DFT results

Task: estimate the DFT-r2SCAN result for AuScSe2 in R-3m, No. 166.
Answer: shear modulus 14 GPa and Young's modulus 39 GPa

Q: What does DFT-PBEsol give for MgNi3Si2 in P6_3/mmc, No. 194?
A: The shear modulus is 72 GPa and the Young's modulus is 185 GPa.

Task: estimate the r2SCAN+rVV10 result for Ba5La3Te8 in R-3m, No. 166.
Answer: shear modulus 23 GPa and Young's modulus 57 GPa

Task: estimate the DFT-r2SCAN result for VCr in Pm-3m, No. 221.
Answer: shear modulus 68 GPa and Young's modulus 174 GPa